{"compound": "the gas-phase dissociative ionization e⁻ + Pt(NH2)(acac) → Pt(acac)⁺ + NH2 + 2 e⁻", "system": "acac: acetylacetonato", "method": "B2GP-PLYP-D3(BJ)//ωB97X-D3(BJ)", "remark": "not checked against measurements", "thermochemical threshold energy at 0 K [eV]": 10.66}
{"compound": "gas-phase dissociative electron attachment e⁻ + Ru(vtms)(CO)4 → Ru(CO)4⁻ + SiMe3(vinyl)", "system": "vtms: vinyltrimethylsilane", "method": "r2SCAN-D4//ωB97X-D3(BJ)", "remark": "not checked against measurements", "thermochemical threshold energy at 0 K [eV]": -0.83}